Calculated properties

| crystal | system | theory | remark | activation energy from the adsorbed state [eV] | TS energy relative to isolated reactants [eV] | reverse activation barrier with respect to the adsorbed final state [eV] |
|---|---|---|---|---|---|---|
| a-SiO2 (4.1 OH/nm²) | etch step (*O)SiF3 + NH3(g) → *OH + SiF3(NH2)(g) (NH3 breaking the last Si-O back bond; once the site has reacted with 2 HF), reaction site: Si, initial bonds to F: 1.56, 1.57 and 1.57 Å, to O: 1.60 Å, bond broken: 1.60 Å, cell area: 1.45 nm² | r2SCAN+rVV10 | this method missed its lab check on barriers; a higher saddle may lie on the way; one patch of a glass that a learned potential made; one site of one small amorphous model; the surface is metastable, as it has a lower form | 1.72 | 0.76 | 0.73 |